Simulation summary

ωB97X-D3(BJ) run on ligand-exchange pathway from CuCl + SiH(CH3)3 to CuH + SiCl(CH3)3 in the gas phase finished: activation entropy at 298 K and 1 bar relative to the separated reactants on the singlet surface = -148.9 J/(mol K), ZPE contribution to ΔH‡ relative to the separated reactants on the singlet surface = 0.5 kJ/mol
ωB97X-D3(BJ) run on gas-phase protolysis Ir(acac)(CO)2 + HCl → IrCl(CO)2 + Hacac, Hacac: acetylacetone (enol), acac: acetylacetonate finished: activation entropy at 298 K and 1 bar relative to the separated reactants on the singlet surface = -138.0 J/(mol K), ZPE contribution to ΔH‡ relative to the separated reactants on the singlet surface = -1.2 kJ/mol
ωB97X-D3(BJ) run on gas-phase proton-transfer reaction WOF4 + N2H4 → WO(NH2NH)F3 + HF finished: activation entropy at 298 K and 1 bar relative to the separated reactants on the singlet surface = -177.5 J/(mol K), ZPE contribution to ΔH‡ relative to the separated reactants on the singlet surface = -1.8 kJ/mol
ωB97X-D3(BJ) run on formation of Si(CH3)3 and HCl from SiCl(CH3)3 and a free H atom via gas-phase abstraction finished: activation entropy ΔS‡ at 298 K and 1 bar for the doublet pathway from isolated reactants = -89.9 J/(mol K), zero-point energy of the doublet transition state relative to the separated reactants = 10.9 kJ/mol
ωB97X-D3(BJ) run on the gas-phase silylation Nb(CH3O)5 + Si2H6 → Nb(CH3O)4(SiH3) + SiH3OCH3 finished: activation entropy at 298 K and 1 bar relative to the separated reactants on the singlet surface = -193.2 J/(mol K), ZPE contribution to ΔH‡ relative to the separated reactants on the singlet surface = 8.6 kJ/mol
ωB97X-D3(BJ) run on the gas-phase reaction CH3CH2SH + SiF(OSiH3)3 → HF + Si(OSiH3)3(SCH2CH3), second reactant: a molecular model of a fluoride; surface modeled: silica finished: activation entropy at 298 K and 1 bar relative to the separated reactants on the singlet surface = -209.8 J/(mol K), ZPE contribution to ΔH‡ relative to the separated reactants on the singlet surface = 1.2 kJ/mol